Calculated properties

We ran HSE06 ΔSCF on r²SCAN geometries on an In atom (neighbours O at 2.09, 2.10, 2.15, 2.28, 2.34 and 2.40 Å; nearest metal Zn at 3.17 Å; 2.78 Å from the defect) at interstitial H (charge +1; as a hydroxyl; nearest metals Zn at 2.5 Å, Zn at 2.5 Å, In at 2.8 Å, In at 2.8 Å and Ga at 2.9 Å) in amorphous InGaZnO4 of low density (5.24 g/cm³) (remark: not checked against measurements; a learned potential made the glass; includes a lasting rearrangement of the glass; without the cell's charged background, about 0.2 eV higher per unit of positive charge) and found that its In 3d core-level shift (CLS) from the mean In binding energy in the pristine film is 0.28 eV. When a C atom (bonded to 2 H, O and C; one of 4 alike) of intact adsorbed Ti(OEt)4 on α-cristobalite SiO$_{2}$(101) surface with 4.9 single silanol groups per nm² (coverage = 0.61/nm2) is calculated with PBEsol ΔSCF on r²SCAN+rVV10 geometries (remark: not checked against measurements), the core-level C 1s binding-energy shift (relative to C bonded to 2 H, O and C in gaseous Ti(OEt)4) is -0.50 eV.